Computed values

W (#229), ordered alloy with zinc at a site fraction x = 1/16 on the tungsten sublattice, neutral W15Zn cell of symmetry Pm-3m, in tension along [100], other stresses relaxed by r2SCAN => tensile stress (true) at 15% extension 25.6 GPa, tensile stress (true) at 16.2% extension 25.4 GPa, tensile stress (true) at 17.5% extension 24.3 GPa
CoAl (Pm-3m), in tension along [221], other stresses relaxed by PBEsol => tensile stress (true) at 15% extension 28.5 GPa
RuSi (Pm-3m), in tension along [210], other stresses relaxed by PBEsol => tensile stress (true) at 1% extension 2.90 GPa, tensile stress (true) at 2.5% extension 7.37 GPa, tensile stress (true) at 5% extension 14.4 GPa
ZrN (Fm-3m), under a constant hydrostatic pressure of 4 GPa, in tension along [100], other stresses relaxed, stress and strain counted from the hydrostatic state by RPBE (remark: past the first instability in r2SCAN) => tensile stress (true) at 10% extension 27.9 GPa, tensile stress (true) at 12.5% extension 28.5 GPa, tensile stress (true) at 15% extension 27.9 GPa
CuI (F-43m), in tension along [111], other stresses relaxed by r2SCAN => tensile stress (true) at 1% extension 0.59 GPa, tensile stress (true) at 2.5% extension 1.45 GPa, tensile stress (true) at 5% extension 2.88 GPa, tensile stress (true) at 7.5% extension 4.29 GPa, tensile stress (true) at 10% extension 5.55 GPa, tensile stress (true) at 12.5% extension 6.66 GPa
Ti$_5$Si$_3$ (#193), Mn5Si3-type structure, in tension along [0001], other stresses relaxed by PBEsol => tensile stress (true) at 1% extension 2.62 GPa, tensile stress (true) at 2.5% extension 6.26 GPa, tensile stress (true) at 5% extension 11.6 GPa, tensile stress (true) at 7.5% extension 16.0 GPa
AlSb (#216), in tension along [110], other stresses relaxed by RPBE => tensile stress (true) at 15% extension 7.79 GPa, tensile stress (true) at 17.5% extension 8.48 GPa, tensile stress (true) at 20% extension 9.00 GPa, tensile stress (true) at 22.5% extension 9.23 GPa, tensile stress (true) at 25% extension 9.18 GPa, tensile stress (true) at 27.5% extension 9.10 GPa
Pd$_2$Al$_3$ (#164), D513 structure, in tension along [2-1-10], other stresses relaxed by r2SCAN => tensile stress (true) at 1% extension 1.88 GPa, tensile stress (true) at 2.5% extension 4.58 GPa, tensile stress (true) at 5% extension 8.72 GPa, tensile stress (true) at 7.5% extension 12.4 GPa, tensile stress (true) at 10% extension 15.6 GPa, tensile stress (true) at 12.5% extension 18.0 GPa
Ru (P63/mmc), ordered alloy with Sc on 1 of 16 Ru sites, neutral Ru15Sc cell of symmetry P-6m2, in tension along [0001], other stresses relaxed by PBEsol => tensile stress (true) at 1% extension 4.87 GPa, tensile stress (true) at 2.5% extension 11.6 GPa, tensile stress (true) at 5% extension 21.1 GPa, tensile stress (true) at 7.5% extension 28.4 GPa, tensile stress (true) at 10% extension 32.5 GPa, tensile stress (true) at 12.5% extension 33.9 GPa
Cu (#225), ordered alloy with arsenic at a site fraction x = 1/16 on the copper sublattice, neutral Cu15As cell of symmetry Im-3m, in tension along [110], other stresses relaxed by RPBE => tensile stress (true) at 1% extension 1.03 GPa, tensile stress (true) at 2.5% extension 2.23 GPa, tensile stress (true) at 5% extension 3.48 GPa, tensile stress (true) at 6.2% extension 3.78 GPa, tensile stress (true) at 6.9% extension 3.84 GPa, tensile stress (true) at 7.5% extension 3.90 GPa
ScN (#225), in tension along [110], other stresses relaxed by RPBE (remark: past the first instability in r2SCAN) => tensile stress (true) at 7.5% extension 21.4 GPa, tensile stress (true) at 10% extension 26.3 GPa, tensile stress (true) at 12.5% extension 30.4 GPa, tensile stress (true) at 15% extension 33.4 GPa, tensile stress (true) at 17.5% extension 35.9 GPa, tensile stress (true) at 20% extension 37.6 GPa
GaN (F-43m), in tension along [110], other stresses relaxed by r2SCAN => tensile stress (true) at 30% extension 34.8 GPa, tensile stress (true) at 32.5% extension 32.0 GPa